L21 ScCo2Sn (under 20 GPa pressure) was studied in HSE, where its lowest optical phonon at the zone centre (negative if imaginary) equals 199.4 cm⁻¹.